Computed values

Calculations on cubic MgZn4Al in F-43m with r²SCAN yield a real permittivity ε′ at 633 nm of -43 and an imaginary part of the dielectric function at 633 nm of 20.